Li2RhGa (space group F-43m), on the lattice of Li2AuGa by GGA-PBEsol => density of states within about 0.2 eV of the Fermi level 0.365 states/eV per atom, mean Fermi velocity 7.188 10⁵ m/s